| Compound | System | Method | Remark | Result |
|---|---|---|---|---|
| bare Mo(110) | surface Mo atom (bonded to 10 Mo, and to 2 O of the adsorbate; 0.1 Å above the adsorbate-free surface's top heavy atom) beside intact adsorbed SO2, coverage 0.89 per nm² | r²SCAN ΔSCF on r²SCAN+rVV10 geometries | at best metastable, as a reacted form is lower | Mo 3d5/2 binding energy (referenced to the Fermi level, calibrated to one measured line) 227.97 eV; Mo 3d5/2 core-level shift with respect to the substrate line 0.07 eV; initial-state contribution to the Mo 3d5/2 core-level shift relative to the substrate peak 0.24 eV; final-state relaxation term in BE(Mo 3d5/2) − BE(substrate Mo 3d5/2) -0.17 eV |
| silicon (100) surface in the 2×1 reconstruction with one hydrogen atom bonded to each dimer atom | Mo atom (in Cl4HMo; bonded to H and 4 Cl) of reacted MoOCl4 (split into Cl4Mo (on H) and O (on Si)), coverage 0.85 per nm² | HSE06 ΔSCF on r²SCAN+rVV10 geometries | its lab check passed, but had no case like this; its calibration, in a metal, may not carry over; other products may be lower; less sure, as electrons probably drifted into a level that the hole pulls down; about the mean of a spin-split line; less sure for a transition metal in a compound | E_B(Mo 3d5/2) (adsorbate-free surface E_vac = 0, calibrated to one experimental line) 235.91 eV |